Calculated properties

crystal; symmetry; method; r2SCAN-calculated K_Reuss at room temperature [GPa]; measured
cubic Ba6Mg23Si; #225; r2SCAN, Reuss's bound at 300 K; 25.4; -
hexagonal aluminum diboride (AlB2); #191; r2SCAN, Reuss's bound at 300 K; 175.8; bulk modulus = 170 GPa
RhTiSbO6; P42nm; r2SCAN, Reuss's bound at 300 K; 218.8; -
Mn7Ni4Al5; P4mm; r2SCAN, Reuss's bound at 300 K; 83.1; -
rhombohedral MgNiO2; #166; r2SCAN, Reuss's bound at 300 K; 181.0; -
rhombohedral BeO12W6; #146; r2SCAN, Reuss's bound at 300 K; 148.2; -
hexagonal Al3Hf2Ti2; #191; r2SCAN, Reuss's bound at 300 K; 119.8; -
cubic Ac3Au3Sb4; #220; r2SCAN, Reuss's bound at 300 K; 68.1; -
trigonal Al4Be16Rh3Ru; #156; r2SCAN, Reuss's bound at 300 K; 164.8; -
Sr4Re6O19; P-3m1; r2SCAN, Reuss's bound at 300 K; 147.6; -
rhombohedral BO3Rh; #167; r2SCAN, Reuss's bound at 300 K; 211.4; -
orthorhombic AlNbO3; #31; r2SCAN, Reuss's bound at 300 K; 134.2; -